DFT results

When neutral interstitial C in ZrBi (space group P4/nmm, no. 129) (calculated in a cell of 32 atoms) is calculated with HSE06, the mean density of states in a window of roughly ±0.4 eV centred on EF is 0.455 states/eV per atom. We ran r2SCAN on CrMo3B4 (space group Cm, no. 8) and found that its mean density of states in a window of roughly ±0.4 eV centred on EF is 0.484 states/eV per atom and its mixing enthalpy with respect to Cmcm CrB and Cmcm MoB is 30.35 meV per atom. We ran HSE06 on Mg at the Pd position (4-fold site) in Pd2Si (space group P31m, no. 157) (substitution level 1/18) and found that its mean density of states in a window of roughly ±0.4 eV centred on EF is 0.127 states/eV per atom. When PdSbF6 (space group Fm-3m, no. 225) is calculated with r2SCAN+SOC, the mean density of states in a window of roughly ±0.4 eV centred on EF is 0.497 states/eV per atom. When RhNiCu4 (space group P4/mmm, no. 123) is calculated with WC, the mean density of states in a window of roughly ±0.4 eV centred on EF is 0.917 states/eV per atom. We ran HSE06 on N at the S position (site 2 of 2) in Ca2Y3S6 (space group C2/m, no. 12) (substitution level 1/18) and found that its mean density of states in a window of roughly ±0.4 eV centred on EF is 0.174 states/eV per atom. When a neutral B-on-P antisite in LaCo2BP (space group I4mm, no. 107) (calculated in a cell of 25 atoms) is calculated with HSE12s, the mean density of states in a window of roughly ±0.4 eV centred on EF is 0.363 states/eV per atom. We ran MS-B86bl on Ca2Mg3La (space group P4/mmm, no. 123) and found that its mean density of states in a window of roughly ±0.4 eV centred on EF is 0.911 states/eV per atom. When a neutral Cu vacancy (site 1 of 4) in PtPd2Cu9 (space group P4/mmm, no. 123) (calculated in a cell of 48 atoms) is calculated with PBEsol, the mean density of states in a window of roughly ±0.4 eV centred on EF is 0.460 states/eV per atom. When Pd4NiCuSn2 (space group Pmmm) is calculated with r2SCAN, the mean density of states in a window of roughly ±0.4 eV centred on EF is 0.383 states/eV per atom. When FePd6Au5 (space group Cmmm) is calculated with HSE06, the mean density of states in a window of roughly ±0.4 eV centred on EF is 0.321 states/eV per atom, the spin polarization near the Fermi level is -22.45 % and the largest atomic spin magnetic moment is 3.870 μB. When VNi2Te3 (space group P21/m, no. 11) is calculated with LDA, the mean density of states in a window of roughly ±0.4 eV centred on EF is 0.654 states/eV per atom. We ran r2SCAN on B at the C position (site 3 of 4) in TaSi3C4 (space group P3m1, no. 156) (substitution level 1/16) (remark: doubtful: the average over energy may be far from the value at the Fermi level itself, and can even change the other way) and found that its mean density of states in a window of roughly ±0.4 eV centred on EF is 0.207 states/eV per atom. When Cr at the Mn position in C38-type MnAlGe (substitution level 1/8) is calculated with LDA, the mean density of states in a window of roughly ±0.4 eV centred on EF is 0.546 states/eV per atom, the spin polarization near the Fermi level is -24.40 %, the net spin magnetization integrated over the cell is 15.68 μB and the largest atomic spin magnetic moment is 2.001 μB. When In2ScAg2Pd (space group I4/mmm) is calculated with r2SCAN, the mean density of states in a window of roughly ±0.4 eV centred on EF is 0.276 states/eV per atom and the mixing enthalpy with respect to P4/mmm In2ScPd3 and P4/mmm In2ScAg3 is -16.29 meV per atom. We ran PBEsol on ordered Ge0.375Sn0.625 (space group I-42m, no. 121) and found that its mean density of states in a window of roughly ±0.4 eV centred on EF is 0.085 states/eV per atom. We ran r2SCAN+D3(BJ) on W2Re3S6Se4 (space group Cm, no. 8) and found that its mean density of states in a window of roughly ±0.4 eV centred on EF is 0.326 states/eV per atom. When a neutral Ta vacancy in Ta2Nb5 (space group I4/mmm, no. 139) (calculated in a cell of 35 atoms) is calculated with HSE06, the mean density of states in a window of roughly ±0.4 eV centred on EF is 1.112 states/eV per atom. We ran PBEsol on LaMnIn5 (space group P4/mmm, no. 123) and found that its mean density of states in a window of roughly ±0.4 eV centred on EF is 0.620 states/eV per atom, its spin polarization near the Fermi level is -28.64 % and its largest atomic spin magnetic moment is 3.080 μB. We ran r2SCAN on Sn at the As position in ordered YAs0.25Sb0.75 (space group Cmmm, no. 65) (substitution level 1/4) and found that its mean density of states in a window of roughly ±0.4 eV centred on EF is 0.181 states/eV per atom. We ran r2SCAN on a neutral Ir-on-Pt antisite in LaIr3Pt2 (space group P6/mmm, no. 191) (calculated in a cell of 36 atoms) and found that its mean density of states in a window of roughly ±0.4 eV centred on EF is 0.794 states/eV per atom. We ran BEEF-vdW on a neutral Ni vacancy in NiAl12 (space group Im-3) (52-atom cell) and found that its mean density of states in a window of roughly ±0.4 eV centred on EF is 0.401 states/eV per atom. We ran HSE06 on Fe at the Al position (next to 9 Al and 3 Mo) in MoAl5 (space group C2/c, no. 15) (substitution level 1/30) and found that its mean density of states in a window of roughly ±0.4 eV centred on EF is 0.152 states/eV per atom, its spin polarization near the Fermi level is -4.81 %, its net spin magnetization integrated over the cell is 2.969 μB and its largest atomic spin magnetic moment is 2.894 μB. When Sr2RuCoSi2 (space group P-4m2, no. 115) is calculated with OFR2, the mean density of states in a window of roughly ±0.4 eV centred on EF is 0.576 states/eV per atom.